First-principles data

Q: What does r2SCAN+rVV10 with HSE06 band edges give for Cu on W's site in 2H-WSe2 [P63/mmc] (remark: a charge may not be stable; this method missed its lab check)?
A: The highest stable charge is 1 e.

Task: estimate the RPBE//rev-vdW-DF2 result for a 1,5-cyclooctadiene (cod) adlayer on Rh(211) (1.78 nm² cell, cod: 1,5-cyclooctadiene) (remark: not checked against measurements).
Answer: mean adsorption energy per adsorbate (negative if bound) (0.6 per nm²) -0.94 eV, mean adsorption energy per adsorbate (negative if bound) (1.1 per nm²) -0.87 eV, mean adsorption energy per adsorbate (negative if bound) (1.7 per nm²) -0.53 eV, mean adsorption energy per adsorbate (negative if bound) (2.2 per nm²) -0.28 eV and mean adsorption energy per adsorbate (negative if bound) (2.8 per nm²) -0.12 eV

Task: estimate the rev-vdW-DF2 result for the reaction Ru(dmbd)(CO)3* → Ru(CO)3* + dmbd* on Al-terminated RuAl(100) (dmbd: 2,3-dimethylbutadiene) (remark: this method puts whole depositions too far uphill).
Answer: reaction energy (each species adsorbed separately) -2.74 eV

Q: What does rev-vdW-DF2 give for NbH3Cp adsorbed on Si-terminated NbSi2(10-12) (remark: the surface itself rearranges)?
A: The shortest bond from adsorbate Nb to surface Si is 2.52 Å, the shortest bond from adsorbate Nb to surface Nb is 3.01 Å, the shortest bond from adsorbate H to surface Si is 1.84 Å, the shortest bond from adsorbate H to surface Nb is 1.98 Å, the longest Nb-C bond length within the adsorbate is 2.41 Å and the longest C-C bond length within the adsorbate is 1.43 Å.

Q: What does r2SCAN+rVV10//rev-vdW-DF2 give for the reaction NH3* → NH2* + H* on Mo(110) precovered with 2.9 (CH3)3CN per nm² (1.75 nm² cell) (remark: the same calculation in rev-vdW-DF2 missed its lab check on clean surfaces' barriers; any barrier to entering the layer is left out)?
A: The energy of the transition state relative to the gas-phase reactant is -0.18 eV.

Task: estimate the r2SCAN with HSE06 band edges result for the C interstitial in anatase titanium dioxide (remark: a lower state may be missing; a charge may not be stable; a further charge may be stable).
Answer: highest stable charge 4 e and lowest stable charge 0.00 e

Task: estimate the HSE06-D3(BJ)//r2SCAN+rVV10 result for the reaction O-H* + MoOF4 → O-MoOF3* + HF on Cu2O(100) with 5.6 bridging OH per nm² (a model of copper's native oxide) (1.43 nm² cell) (remark: r2SCAN+rVV10 missed its lab check on barriers; a lower path may exist; its electronic state is in doubt).
Answer: transition-state energy (relative to the separated reactants) -0.86 eV

Q: What does r²SCAN give for an O atom (bonded to 3 In and 1 Zn; 3.57 Å from the defect) at interstitial H (charge -1; as H on metal; nearest metals In at 1.8 Å, Ga at 2.2 Å, Zn at 2.3 Å, In at 3.1 Å and In at 3.3 Å) in amorphous 3:1:2 indium-gallium-zinc oxide (remark: such values missed their lab check; a learned potential made the glass; usually not the lowest form at this charge)?
A: The quadrupole coupling C_Q of ¹⁷O is 3.80 MHz and the field-gradient asymmetry η is 0.69.

Q: What does r²SCAN give for an O atom (bonded to 4 In; 2.89 Å from the defect) at an O vacancy holding one H (charge +1; as H on metal; the missing O was bonded to 2 In and 1 Zn; nearest metals In at 2.1 Å, In at 2.1 Å, Zn at 2.2 Å, In at 3.2 Å and Zn at 3.2 Å) in amorphous In-Ga-Zn oxide (In:Ga:Zn = 5:1:3) (remark: not checked against measurements; a learned potential made the glass; without the cell's charged background, about 0.2 eV higher per unit of positive charge; with the core hole its sign may differ)?
A: The initial-state O 1s binding-energy shift (relative to its element's mean in the defect-free film) is 0.53 eV and the initial-state O 1s binding-energy shift (relative to the same atom without the defect) is 0.00 eV.

Q: What does transition-state theory on optB88-vdW//r2SCAN+rVV10 (no better than guessing on published processes) give for the initial uptake of RuO4 after the inhibitor 1,3-dimethylimidazol-2-ylidene (100 Pa; a full layer wherever it stays) on bare TiN(100) compared with a-Si3N4 terminated by 4.3 NH2 and 4.3 NH groups per nm² (precursor partial pressure 10 Pa) (remark: r2SCAN+rVV10 missed its lab check on sticking probabilities; first steps on ideal surfaces, not a film's selectivity; one patch of a glass that a learned potential made; the slab has a lower form; this approach missed its lab check on selectivity; uptake on TiN(100) is rough)?
A: The log10 of the uptake rate on TiN(100) over that on Si3N4 (150 °C) is 7.9 and the log10 of the uptake rate on TiN(100) over that on Si3N4 (250 °C) is 7.3.

Q: What does BEEF-vdW on rescaled rev-vdW-DF2 geometries give for Br substituting for one Si atom in the topmost atomic layer of Si-terminated C54 TiSi2(111) (off-site relaxation of Br, indices for a cell with a < b < c) (remark: the same calculation in rev-vdW-DF2 missed its lab check on pure metals; the clean surface is partly reconstructed)?
A: The substitution energy (Br taken from gaseous HBr minus ½ H2, Si returned to solid Si) is -1.22 eV and the segregation energy (from the like site 4.4 Å deep, negative if this site is favored) is -3.79 eV.

Task: estimate the ωB97M-V//ωB97X-D3(BJ) result for the gas-phase dissociation GeH(NMe2)⁺ → Ge(NMe2)⁺ + H (remark: not checked against measurements).
Answer: dissociation energy at 0 K 1.01 eV

Task: estimate the HSE result for amorphous InGaZnO4 of low density (5.24 g/cm³) (remark: a learned potential made the glass; this method's gaps are too narrow, to judge by measurements; larger cells give narrower gaps).
Answer: computed gap with tail states 2.52 eV

Task: estimate the r2SCAN+rVV10//rev-vdW-DF2 result for CH2NC(CH3)NC* on the Ni-terminated δ-Ni2Si(100) surface (axes b < a < c) (remark: the same calculation in rev-vdW-DF2 missed its lab check).
Answer: formation energy (against CH4(g), NH3(g) and H2(g)) 6.17 eV

Task: estimate the HSE06 on r2SCAN geometries result for an O atom (bonded to 2 In and 1 Ga; 3.00 Å from the defect) at interstitial H (charge +1; as a hydroxyl; nearest metals Ga at 2.4 Å, Zn at 2.8 Å, In at 2.8 Å, In at 3.4 Å and In at 3.5 Å) in amorphous 2:3:1 indium-gallium-zinc oxide (remark: such values missed their lab check; a learned potential made the glass).
Answer: quadrupole coupling C_Q of ¹⁷O -4.13 MHz

Q: What does HSE give for a C vacancy in 4H-silicon carbide [P63mc] (4H polytype, charge -1, spin 1/2, on the quasi-cubic site of C, about Cs symmetry, nucleus: Si with 3 C at 1.88 to 1.93 Å, with the most spin, mean of 2 alike) (remark: the isotropic part lacks core polarization)?
A: The principal ²⁹Si hyperfine value (smallest in size) is -263 MHz, the principal ²⁹Si hyperfine value (middle in size) is -267 MHz and the principal ²⁹Si hyperfine value (largest in size) is -351 MHz.

Task: estimate the DD-PBE0 result for amorphous indium zinc oxide (1:3 In:Zn) with one O replaced by Cl (averaged across sites) (remark: a learned potential made the glass; not checked against measurements).
Answer: reaction energy of filling the O vacancy (negative if favourable) (from ½Cl2, charge 0 when empty and +1 when filled, Fermi level at the conduction band minimum) -1.61 eV and reaction energy of filling the O vacancy (negative if favourable) (from ½Cl2, charge +2 when empty and +1 when filled, Fermi level at the conduction band minimum) -1.62 eV

Q: What does transition-state theory on rev-vdW-DF2//r2SCAN+rVV10 give for the reaction O-H* + Hf(NEtMe)4 → O-Hf(NEtMe)3* + HNEtMe (Hf(NEtMe)4 = tetrakis(ethylmethylamido)hafnium) at a full inhibitor layer of bis(dimethylamino)dimethylsilane (bound by SiMe2(NMe2)2 + H* → SiC4H12N* + C2H7N; 1.7 per nm²), less one molecule per cell, on OH-terminated amorphous HfO2 (6.7 OH nm⁻²) (surface cell area 1.19 nm², p = 10 Pa) (remark: not checked against measurements; one patch of a glass that a learned potential made; other bonds change too; with estimated vibrations)?
A: The log10 of the reverse rate constant in s⁻¹ (250 °C) is 13.0 and the log10 of the reaction probability per collision (250 °C) is -1.3.

Q: What does transition-state theory on ωB97M-V//r2SCAN+rVV10 give for bis(ethylcyclopentadienyl)ruthenium adsorbed on a full inhibitor layer of butanal (bound by butanal + H* → C4H9O*; 3.0 per nm²), less one molecule per cell, on hydroxylated monoclinic ZrO2(-111) with 4.5 bridging OH nm⁻² (slab cell with a surface area of 1.33 nm²) (remark: not checked against measurements; with estimated vibrations)?
A: The Arrhenius activation energy of molecular desorption (250 °C) is 1.21 eV, the log10 of the rate constant of molecular desorption in s⁻¹ (150 °C) is 3.8, the log10 of the rate constant of molecular desorption in s⁻¹ (250 °C) is 6.6 and the log10 of the rate constant of molecular desorption in s⁻¹ (350 °C) is 8.5.

Task: estimate the HSE result for a Mn-on-Hf substitution in HfZrO4 (HZO) [Pc] (net spin moment: 2 μB for charge +1, 3 μB for charge 0) (remark: the spin is unsure; may be a broken-symmetry spin state; such values missed their lab check).
Answer: relaxation energy (charge +1, from the geometry of charge 0) 1.08 eV, Huang Rhys factor (charge +1, from the geometry of charge 0) 34, effective phonon energy (charge +1, along the +1/0 configuration coordinate) 26 meV, relaxation energy (charge 0, from the geometry of charge +1) 1.17 eV, Huang Rhys factor (charge 0, from the geometry of charge +1) 35 and effective phonon energy (charge 0, along the +1/0 configuration coordinate) 28 meV

Q: What does ωB97M-V/SMD//B3LYP-D4 give for the aqueous cleavage of the Si-O bond of Si(OH)-O at a corner of the prism Si6O9, on the edge between its two triangles, whose other corners bear H (a cluster model of SiO2) by HF2⁻ (3 additional explicit water molecules, 1 M etchant, associative mechanism) (remark: this method missed its lab check)?
A: The Gibbs energy barrier at 25 °C (largest rise from the reactants or any minimum reached first) is 52.6 kJ/mol, the log10 of the Eyring rate per bond in s⁻¹ (25 °C, 1 mol/L of etchant) is 3.6 and the log10 of the second-order Eyring rate constant per bond in L mol⁻¹ s⁻¹ (25 °C, dilute limit) is 3.6.

Q: What does HSE06 on r2SCAN geometries give for an O atom (bonded to 1 In and 3 Zn at 1.96 to 2.09 Å) in amorphous InZnO_x (In/Zn = 1/5) (defect-free quenched configuration #1) (remark: such values missed their lab check; a learned potential made the glass)?
A: The quadrupole coupling C_Q of ¹⁷O is -2.14 MHz.

Task: estimate the r²SCAN result for GaN (P63mc) with Te on 6.25% of the N sites (2.7×10²¹ cm⁻³) (periodic array of neutral dopants, at the undoped r2SCAN lattice) (remark: not checked against measurements).
Answer: mean linear lattice strain if the cell were freed 2.407 %, lattice strain along c if the cell were freed 2.809 %, lattice strain perpendicular to c if the cell were freed 2.205 %, linear lattice strain per dopant density 8.76 Å³ and computed change in the band gap from the dopants' lattice strain alone -0.504 eV

Q: What does B2GP-PLYP-D3(BJ)//ωB97X-D3(BJ) give for dissociative ionization of gaseous ZrF4(AsH3) by electron impact to give ZrF4 + AsH3⁺ + 2 e⁻ (remark: not checked against measurements)?
A: The thermochemical threshold energy at 0 K is 10.04 eV.

Task: estimate the r2SCAN+rVV10 result for zinc blende ZnO with Cd on 4.17% of the cation sites (stress-free, one quasi-random Zn46Cd2O48 cell) (remark: the same calculation in HSE06 missed its lab check).
Answer: computed band gap (counting any defect levels) 1.0 eV

Task: estimate the rev-vdW-DF2 result for the TiI2 adsorbate on the Si/Ti-terminated Ti5Si3(0001) facet (remark: some starts fell apart, so it may be short-lived).
Answer: shortest bond from adsorbate Ti to surface Ti 2.59 Å, shortest bond from adsorbate Ti to surface Si 2.63 Å, shortest bond from adsorbate I to surface Ti 2.82 Å and longest Ti-I bond length within the adsorbate 2.81 Å

Task: estimate the r2SCAN with semicore states result for an O atom (bonded to 2 In and 1 Ga at 1.83 to 2.13 Å) in amorphous InGaO_x (In/Ga = 1/1) (defect-free quenched configuration #3) (remark: such values missed their lab check; a learned potential made the glass).
Answer: quadrupole coupling C_Q of ¹⁷O 5.40 MHz

Q: What does detailed balance with unit sticking on optB88-vdW//rev-vdW-DF2 give for the CO2 adsorbate on the Al/Ni-terminated NiAl(110) facet (remark: the same calculation in rev-vdW-DF2 missed its lab check on binding energies)?
A: The log10 of the desorption rate constant in s⁻¹ (200 °C) is 8.6, the log10 of the desorption rate constant in s⁻¹ (300 °C) is 10.0 and the log10 of the desorption rate constant in s⁻¹ (400 °C) is 10.9.

Q: What does a mean-field microkinetic model on rev-vdW-DF2 (worse than guessing on published processes) give for AB-type Ru-on-Ru(10-15) thermal ALD (A = Ru(acac)3, B = H2O) (doses: 10 Pa for 2 s then 100 Pa for 10 s, with 5 s purges, acac: acetylacetonate) (remark: this model missed its lab check; every site acts as a step edge in the model; the precursor already loosens a ligand as it lands; the model has no sink for the precursor's carbon, so any that stays limits growth; no growth of Ru; that may be false, as this functional puts deposition too far uphill; not yet steady)?
A: The net Ru growth per cycle (100 °C) is 0.026 atoms/nm².

Task: estimate the HSE06 (relaxed in HSE06) result for interstitial H in amorphous In-Ga-O with an In/Ga atomic ratio of 1/2 (180-atom cell, configuration 8, Fermi energy at the conduction band edge, ½H2 reference) (remark: a learned potential made the glass; the activation energy is too high, to judge by measurements).
Answer: lowest formation energy plus long-range migration barrier (charge +1) 0.75 eV

Q: What does LDA on r2SCAN geometries give for shear displacement of 1/3[1-100] across the (0001) slip plane in Zr (zirconium) [P63/mmc] (2% in-plane biaxial tension (strain)) (remark: not checked against measurements)?
A: The unstable stacking fault energy (relaxed only along the normal) is 243 mJ/m² and the fault energy after the whole slip (relaxed only along the normal) is 200 mJ/m².

Q: What does r2SCAN+rVV10 give for Pb-doped polar orthorhombic HfO2 (Pca2₁) with Pb on 6.25% of cation sites and charge-compensating vacancies on 3.12% of O sites (no applied stress, one quasirandom Hf30Pb2O62 supercell, lowest-energy route found for polarity inversion of 32 f.u., path unconstrained) (remark: not checked against measurements)?
A: The switching barrier is 30.4 meV per formula unit.